First-principles data

Calculations on RbInSe2 in C2/c with r²SCANh yield a formation energy from the elements of -1.12 eV per atom. With r²SCAN, we obtain for YAl2Si2 in P4/mmm a formation energy from the elements of -0.30 eV per atom. Calculations on Li2Hg2O2BrCl in Pmma with PBE yield a formation energy from the elements of -1.04 eV per atom. Calculations on Mn4Ni4SnAs3 in Pm with r²SCAN yield a formation energy from the elements of -0.31 eV per atom.